Computed values

W$_{9}$NiC$_{8}$(0001) slab [#187], spin-unpolarized; r²SCAN; E$_{surf}$ 2.6 J/m2
HfZr$_{2}$(11$\bar{2}$) slab [#12]; r²SCAN; E$_{surf}$ 1.9 J/m2
Hf$_{2}$CoCuGe$_{2}$(10$\bar{1}$2) slab [#156], spin-unpolarized; r²SCAN; E$_{surf}$ 2.0 J/m2
ZrIr5AuAl3 [P4/mmm], (100) surface; r²SCAN; E$_{surf}$ 2.5 J/m2
Li3P [Fm-3m], (111) surface, another cut; r2SCAN+rVV10 (remark: may be polar); E$_{surf}$ 1.1 J/m2
half-Heusler TiNiSb(110) slab, spin-unpolarized; r2SCAN+rVV10; E$_{surf}$ 1.4 J/m2
monoclinic lithium indium chloride(010) slab [#12]; r2SCAN+rVV10; E$_{surf}$ 0.2 J/m2
BaSi2P2ON6 [Pmn21], (100) surface; r²SCAN; E$_{surf}$ 1.1 J/m2
PtIrCl8 [C222], (110) surface; r2SCAN+rVV10 (remark: may be polar); E$_{surf}$ 0.4 J/m2
hafnon (hafnium silicate), (110) surface plane; r²SCAN; E$_{surf}$ 1.5 J/m2
CsRh$_{2}$Ge$_{2}$(001) slab [#139]; r²SCAN; E$_{surf}$ 0.3 J/m2
LaRh2Ge2 [I4/mmm], (001) surface, another cut; r²SCAN; E$_{surf}$ 1.2 J/m2
Cu$_{3}$VO$_{4}$ (copper(I) vanadate) [#121], (213) surface plane; r2SCAN+rVV10 (remark: perhaps lowered by a distortion); E$_{surf}$ 0.7 J/m2
Ba$_{2}$Pd$_{6}$Sb(310) slab [#12]; r²SCAN; E$_{surf}$ 0.9 J/m2
TaRu$_{3}$C(111) slab [#221]; r²SCAN; E$_{surf}$ 2.1 J/m2
NbAsSe2 [R-3m], (0001) surface; r²SCAN; E$_{surf}$ 0.0 J/m2
Pa$_{3}$Sb(111) slab [#221]; GGA-PBE; E$_{surf}$ 1.3 J/m2
La$_{2}$IrAg(111) slab [#225]; GGA-PBE; E$_{surf}$ 0.7 J/m2
Th$_{2}$CN(10$\bar{1}$4) slab [#166]; GGA-PBE; E$_{surf}$ 0.9 J/m2
LiPt$_{3}$(211) slab [#221]; GGA-PBE; E$_{surf}$ 1.6 J/m2
ScPb(100) slab [#225]; r2SCAN+rVV10; E$_{surf}$ 0.8 J/m2
Pa2SbTe [Fm-3m], (111) surface; r2SCAN+rVV10; E$_{surf}$ 1.4 J/m2
LaNiSb$_{2}$(001) slab [#129], spin-unpolarized; r2SCAN+rVV10; E$_{surf}$ 1.1 J/m2
TaTc(211) slab [#221]; GGA-PBE; E$_{surf}$ 3.1 J/m2